At the r2SCAN+rVV10 level, AgCuSb (F-43m) shows a calculated band gap of 0.0 eV.

According to r2SCAN, gallium aluminum arsenide (Ga2AlAs3) (P3m1) has a calculated band gap of 1.1 eV.

According to r2SCAN, BaNiO3 (P63mc) (+2.4% uniaxial strain along [1-100], other dimensions held) has a calculated band gap of 1.7 eV.

At the WC level, TiSi3C4 (P3m1) shows a calculated band gap of 1.0 eV.